- TaNb6Ag (space group Pm-3): hybrid DFT (HSE06) bulk modulus 183 GPa
- BrMg2N (space group R-3m): PET-OMat-S+D3(BJ) (machine-learned potential) bulk modulus 83 GPa
- Mg3S2Se2Te2Zn3 (space group P1): PET-MAD-S 1.6 (machine-learned potential) bulk modulus 51 GPa
- MgCd2Hg2S5 (space group Imm2): PET-OMAD-S (machine-learned potential) bulk modulus 58 GPa